Calculated properties

[HSE06 on r²SCAN geometries] amorphous mixed oxide of indium, gallium and zinc in the atomic proportions 1:4:1, Ga atom (bonded to 4 O; 3.45 Å from the defect) at an O vacancy holding one H (charge -1; as H on metal; the missing O was bonded to 1 In, 1 Ga and 2 Zn; nearest metals Zn at 1.9 Å, Zn at 2.0 Å, Ga at 2.2 Å, In at 2.2 Å and Ga at 3.4 Å) (remark: such values missed their lab check; a learned potential made the glass; metals trap two of the electrons, and in HSE06 such forms are almost never as stable as charge +1; includes a lasting rearrangement of the glass): quadrupole coupling C_Q of ⁷¹Ga = 17.4 MHz
[DLPNO-CCSD(T)/CBS//B3LYP-D4 plus ωB97M-V/SMD solvation] the aqueous cleavage of the Si-C bond of Si(OH)3-CH2F (a cluster model of a low-k film, as made or after a plasma) by water, 3 further explicit waters, in pure water, associative path (remark: this method missed its lab check; the change with temperature is unreliable): log10 of the Eyring rate per bond in s⁻¹ (80 °C, in pure water) = -16.6, log10 of the Eyring rate per bond in s⁻¹ (160 °C, in pure water) = -12.9
[RPBE//r²SCAN+rVV10] Ge(100)-(2×1), with one F on each dimer atom, etch step (*Ge)2(*GeF)GeF + Cl(g) → (*Ge)2GeClF + *GeF• (Cl• breaking the Ge-Ge dimer bond), 1.28 nm² cell (remark: not checked against measurements; without the halogen atom's spin-orbit coupling): reaction energy (from the separated reactants to the product) = -1.87 eV
[r²SCAN+rVV10//rev-vdW-DF2] reaction Ir(CH2CHCHCH2)(Cp)* → Ir(CH2CHCHCH2)* + (Cp)* on Ir(111) precovered with 5.6 CO per nm², 1.61 nm² cell (remark: the same calculation in rev-vdW-DF2 missed its lab check on clean surfaces' barriers; the saddle is mainly another motion than the bond's breaking): activation barrier from the adsorbed reactant = 0.77 eV
[LC-ωPBE-D3(BJ)/SMD//B3LYP-D4] reaction of H3PO4 with Si(OH)3–N(CH3)SiH3 (model compound for SiCN) that cleaves the Si–N linkage in aqueous solution, 3 further explicit waters, etchant at 1 mol/L, associative path (remark: this method missed its lab check; a structure keeps a stray imaginary mode): Gibbs energy of the second transition state relative to the separated reactants (Si-N breaks, 25 °C) = 12.9 kJ/mol
[HISS] an O vacancy near the interface of SiO2 on Si(111), 0.6 Å into the amorphous SiO2 from interface 1, at a site bonded to 2 Si (remark: one site in one model; one charge is only metastable; the same calculation in HSE06 missed its lab check): transition level above valence band of Si (+2/+1) = -0.19 eV, transition level above valence band of Si (+2/0) = -0.40 eV, transition level above valence band of Si (+1/0) = -0.60 eV
[optB88-vdW//rev-vdW-DF2] Ru(C6H6)/RuAl(110) with mixed Al/Ru termination (remark: the same calculation in rev-vdW-DF2 missed its lab check): formation energy (against Ru(s), CH4(g) and H2(g)) = 5.71 eV
[RPBE//r²SCAN+rVV10] β-ZrF4(-111), reaction Zr(Me2amd)3* + F* → Zr vacancy + ZrF(Me2amd)3(g) (Me2amd = N,N'-dimethylacetamidinate) at a top Zr atom (originally bonded to 6 F), 1.80 nm² cell (remark: not checked against measurements): desorption energy of the etch product = -0.60 eV
[rev-vdW-DF2] a-SiO2 (4.1 OH/nm²), band of the symmetric Si-O stretch of O bonded to two Si (mixed with the motion of the slab's own bonds; rock of CH2 bonded to C and Si; one mode per cell) at the reacting site before the step O-H* + O-Si(nPr)Cl2* → (O)2Si(nPr)Cl* + HCl (earlier: Si(nPr)Cl3 binds at O-H and loses Cl as HCl), 1.5 nm² cell (remark: such values missed their lab check in r2SCAN+rVV10; one small patch, and a learned potential made the glass; less sure, as it couples to atoms that were held): harmonic wavenumber = 701 cm-1
[RPBE] isolated Pd adatom at the A-type step (square microfacet) of Ag(111): energy at the step's foot relative to the terrace = -0.626 eV
[r²SCAN+rVV10] B adatom on Nb(110) (remark: this method missed its lab check on barriers; the adatom is metastable, as it's lower once it enters or rearranges the surface; it may sink or react before it hops): hopping diffusion barrier in the easiest direction = 1.176 eV
[HSE06 on r²SCAN geometries] In2O3 with an amorphous structure, O atom (bonded to 4 In; 3.93 Å from the defect) at interstitial H (charge -1; as H on metal; nearest metals In at 1.8 Å, In at 2.0 Å, In at 3.1 Å, In at 3.2 Å and In at 3.2 Å) (remark: such values missed their lab check; a learned potential made the glass; usually not the lowest form at this charge): quadrupole coupling C_Q of ¹⁷O = -1.90 MHz
[r²SCAN-D4/SMD//B3LYP-D4] the aqueous cleavage of the Al-O bond of AlF2(H2O)-OAl(OH)2(H2O) (a cluster model of Al2O3) by H2O2 (keeping its O-O bond), 3 further explicit waters, etchant at 1 mol/L, a path on which the metal first binds the new group (remark: this method missed its lab check; the change with temperature is unreliable; the metal has fewer neighbors than in many solids, so may react far more easily than its film; the metal may hold too few waters; ωB97M-V's barriers on metals are below measured ones; forms with a further bridge, which can be much lower, were left out): log10 of the Eyring rate per bond in s⁻¹ (80 °C, 1 mol/L of etchant) = 4.4
[RPBE ΔSCF on r²SCAN+rVV10 geometries] Ru(0001), with a quarter layer of O in hcp hollows (2×2), C atom (in a molecule with no bond to the surface; bonded to 3 H and Si; C-Si 1.86 Å; one of 2 alike) of intact adsorbed SiMe3(OEt), coverage 0.99 per nm² (remark: not checked against measurements; the hole is probably overscreened in this small cell): core-level C 1s binding-energy shift (relative to C bonded to 3 H and Si in gaseous SiMe3(OEt), after adding the adsorbate-free surface's work function) = -0.16 eV
[PBEsol ΔSCF on r²SCAN+rVV10 geometries] hydroxylated monoclinic ZrO2 (-111) facet with 4.5 μ-OH groups per nm², C atom (bonded to 3 H and Ga; C-Ga 2.00 Å; one of 2 alike) of intact adsorbed GaMe3, coverage 0.75 per nm² (remark: not checked against measurements; a bond of the surface opens): core-level C 1s binding-energy shift (relative to C bonded to 3 H and Ga in gaseous GaMe3) = -1.77 eV
[HSE06 on r²SCAN geometries] amorphous Ga-Zn-O with Ga:Zn = 1:2, Zn atom (bonded to 4 O; 2.98 Å from the defect) at interstitial H (charge +1; as a hydroxyl; nearest metals Zn at 2.3 Å, Zn at 2.4 Å, Ga at 2.5 Å, Zn at 2.8 Å and Zn at 3.0 Å) (remark: such values missed their lab check; a learned potential made the glass; the sign means little, as η is near 1): quadrupole coupling C_Q of ⁶⁷Zn = 26.6 MHz
[r²SCAN] SiGe (F-43m) with V on 1.56% of the Ge sites (3.7×10²⁰ cm⁻³), ordered alloy, periodic array of neutral dopants, at the undoped r2SCAN lattice, no spin-orbit coupling (remark: not checked against measurements): share of the conduction band edge on V = 6.9 %, spin splitting of the conduction band edge (minority minus majority) = -0.035 eV
[LAK on r²SCAN geometries] amorphous mixed oxide of indium, gallium and zinc in the atomic proportions 10:1:1, O atom (bonded to 4 In; 3.43 Å from the defect) at interstitial H (charge -1; as a hydroxyl; nearest metals Zn at 2.5 Å, In at 2.6 Å, In at 2.8 Å, In at 2.9 Å and In at 3.3 Å) (remark: such values missed their lab check; a learned potential made the glass; it may ionize in a larger cell; metals trap two of the electrons, and in HSE06 such forms are almost never as stable as charge +1): quadrupole coupling C_Q of ¹⁷O = 1.94 MHz
[RPBE//rev-vdW-DF2] CH3CHNCH3 adsorbed on Ni/Si-terminated NiSi(010) (axes b < a < c) (remark: the same calculation in rev-vdW-DF2 missed its lab check): adsorption energy (negative if bound) = -1.06 eV, formation energy (against CH4(g), NH3(g) and H2(g)) = 2.74 eV
[PBEsol on r²SCAN+rVV10 geometries] NiAl(110)/FE-ZrO2(001) (Pca2_1)/NiAl(110) junction at zero bias (short circuit), 8 cation planes thick, CsCl-type NiAl strained to fit the film, abrupt single-domain model, polarization counted from cubic fluorite (remark: not checked against measurements; the electrode is strained by up to 7.8%; an electrode reconstructed): out-of-plane electric field in the film (negative if it opposes the polarization) = -1.1 MV/cm
[harmonic transition-state theory on RPBE//rev-vdW-DF2] reaction Al(acac)Cl2* → AlCl2* + acac* on Al/Cu-terminated η2-CuAl(001) (axes b < c < a), acac: acetylacetonate (remark: the saddle has no imaginary mode on a rigid slab; the barrier may be too low, as DFT didn't follow the whole path): log10 of the forward rate constant in s⁻¹ (200 °C) = -1.2, log10 of the forward rate constant in s⁻¹ (300 °C) = 1.4, log10 of the forward rate constant in s⁻¹ (400 °C) = 3.2, log10 of the backward rate constant in s⁻¹ (300 °C, per site at unit coverages) = 2.9, log10 of the reaction probability per collision from the gas (300 °C) = -14.1
[HSE06 ΔSCF] Si(110)/SiO2/HfO2 stack, O atom (bonded to 1 H at 0.97 Å and 2 Hf at 2.15 to 2.26 Å; bonded to the added H; 4.7 Å into the amorphous HfO2 from the SiO2/HfO2 interface nearest the channel's lower face) at interstitial H (charge +1; 5.2 Å into the amorphous HfO2 from the SiO2/HfO2 interface nearest the channel's lower face) in a stack (remark: atoms' shifts narrowly missed their lab check; one small model of the interface; includes a wider rearrangement of the stack): core-level O 1s binding-energy shift (relative to the same atom without the defect) = 1.33 eV
[r²SCAN ΔSCF] alpha-quartz germanium(IV) oxide in P3121, trigonal, Y replacing Ge paired with Y replacing Ge (YGe–YGe), charge 0, atom: Y with 6 O at 2.10 to 2.85 Å, part of the defect (remark: such values missed their lab check, which had only other elements): core-level Y 3d binding-energy shift (relative to Y on Ge's site at charge -1) = 1.25 eV, initial-state part of the Y 3d shift (relative to Y on Ge's site at charge -1) = 1.28 eV, final-state (screening) part of the Y 3d shift (relative to Y on Ge's site at charge -1) = -0.03 eV
[DD-PBE0 on r²SCAN geometries] Rh atom dissolved interstitially in amorphous Nb2O5, charge +2, Fermi level at mid-gap, mean over cells' lowest sites (remark: not checked against measurements; a learned potential made the glass): solution energy (against a free Rh atom) = -4.73 eV